Task: estimate the r2SCAN+rVV10 result for GaPt₆Sb (space group P4/mmm).
Answer: electronic DOS in a window of about ±0.2 eV centered on the Fermi energy 0.379 states/eV per atom